PET-OMAD-S (machine-learned potential) gives Sr$_{3}$PBr$_{3}$ (Pm$\bar{3}$m) a bulk modulus B$_{0}$ of 33 GPa.

PBEsol gives InCu2BTe4 (I-4) a bulk modulus B$_{0}$ of 62 GPa.

PBEsol predicts that Nb$_{2}$WZn (P4/mmm) has a bulk modulus B$_{0}$ of 197 GPa.

PET-OMAD-S (machine-learned potential) predicts that Ta$_{4}$GeC$_{2}$P (P$\bar{6}$m2) has a bulk modulus B$_{0}$ of 216 GPa.

MACE-MPA-0 (machine-learned potential) predicts that Al$_{2}$Ga$_{3}$P$_{3}$Se$_{3}$ (Pm) has a bulk modulus B$_{0}$ of 55 GPa.

PET-OMat-S (machine-learned potential) gives BaAl$_{2}$Ge$_{2}$O$_{8}$ (P$\bar{3}$) a bulk modulus B$_{0}$ of 75 GPa.

PET-OMAD-S (machine-learned potential) gives Lu$_{2}$S$_{2}$Te (Immm) a bulk modulus B$_{0}$ of 43 GPa.

PBEsol gives MgY3N (Pm-3m) a bulk modulus B$_{0}$ of 77 GPa.

PET-OMat-S (machine-learned potential) gives In$_{4}$Ga$_{2}$N$_{5}$As (P3m1) a bulk modulus B$_{0}$ of 102 GPa.

HSE06 predicts that ScCuSi (P6$_{3}$/mmc) has a bulk modulus B$_{0}$ of 109 GPa.

PBEsol gives TaTiW4Mo2 (P-4m2) a bulk modulus B$_{0}$ of 271 GPa.

PBEsol gives In2SnTe4S (P1) a bulk modulus B$_{0}$ of 16 GPa.

LDA gives GaAl$_{2}$P$_{2}$N (Imm2) a bulk modulus B$_{0}$ of 115 GPa.

PBEsol gives InGa2N2As (P3m1) a bulk modulus B$_{0}$ of 109 GPa.

PBEsol gives TaNb2Si2 (P4/mbm) a bulk modulus B$_{0}$ of 212 GPa.

PBEsol gives TlCu$_{3}$O$_{2}$ (P$\bar{3}$m1) (remark: doubtful: it relaxed to a cell whose proportions differ from the given one's by over 8%) a bulk modulus B$_{0}$ of 30 GPa.